Simulation summary

RuCd₃Hg₈Te₁₂(110) surface (space group P1, No. 1) | r2SCAN | surface energy: 0.21 J/m²
Hf2B3 (space group Cmcm), (010) surface | r²SCAN+rVV10 | surface energy: 2.51 J/m²
Ni₈MgLaB₂(202̄1) surface (space group P6/mmm, No. 191), no spin | r2SCAN | surface energy: 2.09 J/m²
rock-salt calcium monotelluride(100) surface | r²SCAN+rVV10 | surface energy: 0.46 J/m²
V₂MnSrNa₂O₈(010) surface (space group P2₁/c, No. 14) | r²SCAN+U | surface energy: 0.73 J/m²
BeW₂B(111) surface (space group Amm2, No. 38) | r2SCAN | surface energy: 3.19 J/m²
BiAg₃Te₄(112̄0) surface (space group R3m, No. 160) | r²SCAN+rVV10 (remark: perhaps lowered by a distortion) | surface energy: 0.31 J/m²
perovskite cadmium metastannate(010) surface | r2SCAN | surface energy: 1.30 J/m²
TaSi₁₅B₈P₈(100) surface (space group C2, No. 5) | r2SCAN | surface energy: 1.51 J/m²
KAu3Sn3 (space group Pmmn), (120) surface | r2SCAN | surface energy: 0.50 J/m²
Pd5Si2 (space group C2/c), (311) surface | r2SCAN | surface energy: 1.52 J/m²
Li2SrMg10 (space group Fmmm), (113) surface | r2SCAN | surface energy: 0.71 J/m²
SnMgLi₂S₄(121) surface (space group I4̄, No. 82) | r2SCAN | surface energy: 0.66 J/m²
CaYAlO4 (space group Cmcm), (010) surface | r2SCAN | surface energy: 1.34 J/m²
Sr6Nb2O11 (space group P1), (11-1) surface | r2SCAN | surface energy: 1.08 J/m²
Ca3PbTe4 (space group Cmmm), (201) surface | r²SCAN+rVV10 | surface energy: 0.42 J/m²
CsCl-type CoFe(210) surface | r2SCAN | surface energy: 2.94 J/m²
Ag₃Mg₉Sr(131̄) surface (space group C2/m, No. 12) | r2SCAN | surface energy: 0.85 J/m²
RhMo₁₁Si₂₄(011̄) surface (space group P1, No. 1) | r2SCAN | surface energy: 1.70 J/m²
InCu₃O₆(110) surface (space group Cmmm, No. 65) | r2SCAN (remark: may be polar) | surface energy: 1.18 J/m²
In₂Eu₂Ca₂N(103) surface (space group I4₁/amd, No. 141) | r2SCAN | surface energy: 0.79 J/m²
LaP₇(011) surface (space group P2₁/c, No. 14) | r²SCAN+rVV10 | surface energy: 0.87 J/m²
ScZr2N2 (space group Immm), (105) surface | r2SCAN | surface energy: 1.67 J/m²
NaReO4 (space group I41/a), (112) surface | r2SCAN | surface energy: 0.23 J/m²
Sb₃Te₂S₂(100) surface (space group C2/m, No. 12) | r²SCAN+rVV10 (remark: perhaps lowered by a distortion) | surface energy: 0.22 J/m²
Bi₃GaNd₅(213̄0) surface (space group P6₃/mcm, No. 193) | r²SCAN+rVV10 | surface energy: 1.01 J/m²
Sn₇Be₈ZrAs₁₂P₄(120) surface (space group P1, No. 1) | r2SCAN (remark: may be polar) | surface energy: 0.93 J/m²
orthorhombic dicobalt silicide(210) surface | r2SCAN | surface energy: 2.13 J/m²
PbBi16Mg7O48 (space group Fmmm), (011) surface | r2SCAN | surface energy: 1.15 J/m²
rubidium tribromoplumbate(001) surface (space group Pnma, No. 62) | r²SCAN+rVV10 | surface energy: 0.22 J/m²
Mo₄Nb₃Ti₂(011̄1) surface (space group P3̄m1, No. 164) | r2SCAN | surface energy: 2.74 J/m²
PbGd₄Sb₂(301) surface (space group I4̄2d, No. 122) | r²SCAN+rVV10 | surface energy: 1.09 J/m²